Within DFT (PBE), W4S7Se (space group P3m1) (at 1 GPa) is found to have an electron effective mass of 0.52 m_e. Within DFT-LDA, 8H-ZnS (space group P63mc) (at 4 GPa) is found to have an electron effective mass of 0.18 m_e. As measured, ZnS (hexagonal (C6v)) at ambient pressure has an electron mass of 0.28 m_e (single crystal). Within DFT (PBE), MnCdTe2 (space group Cm) (+3% uniaxial strain along [100]) is found to have an electron effective mass of 0.14 m_e. Na3HF2 (space group C2/m) (-0.8% uniaxial strain along [100]) was studied in DFT (PBE), where its electron effective mass equals 1.02 m_e. Ga2SeS (space group R3m) was studied in DFT (PBE), where its electron effective mass equals 0.16 m_e. VNb2TaO10 (space group Pm) (at 4.5 GPa) was studied in r2SCAN meta-GGA (remark: doubtful), where its electron effective mass equals 1.35 m_e. potassium chloropalladite (K2PdCl4) (space group P4/mmm) was studied in optB88-vdW (remark: doubtful), where its electron effective mass equals 1.25 m_e. HfSi5N8 (space group Pm) was studied in GFN1-xTB (tight binding) (remark: doubtful), where its electron effective mass equals 6.01 m_e. lanthanum orthotantalate (LaTaO4) (space group P-4m2) was studied in DFT (PBE) (remark: doubtful), where its electron effective mass equals 0.86 m_e. Al3Ga2InN6 (space group P3m1) (+1.12% shear strain between [1-100] and [0001]) was studied in DFT (PBEsol), where its electron effective mass equals 0.25 m_e. Within DFT (PBEsol), SrCaAsI (space group Pmm2) (+1% biaxial strain in the (001) plane) is found to have an electron effective mass of 0.27 m_e. Within optB88-vdW, WTiO5 (space group Pm) (+2% biaxial strain in the (001) plane, other dimensions held) is found to have an electron effective mass of 0.79 m_e. Al2TlKF8 (space group Cmmm) (+2% biaxial strain in the (001) plane) was studied in revPBE, where its electron effective mass equals 0.80 m_e. Within DFT (PBEsol), Zr2Sr3O7 (space group I4/mmm) is found to have an electron effective mass of 0.51 m_e. K2TaNbO6 (space group R3m) was studied in DFT (PBE), where its electron effective mass equals 0.63 m_e. SnSiO4 (space group P2_1) was studied in DFT (PBE), where its electron effective mass equals 0.59 m_e.